1. Mg3Au (space group P31m): GGA-PBEsol a-axis length 8.048 angstrom, unit-cell edge length c 8.456 angstrom
2. CdHgZn2Se4 (space group P1), Ga substituting for Zn (site 2 of 2), 1 in 8: r²SCAN a-axis length 4.195 angstrom, unit-cell parameter b 7.242 angstrom, unit-cell edge length c 7.309 angstrom, avg. dopant–NN distance (4 neighbors) 2.559 angstrom, relative change in mean atomic volume 1.367 %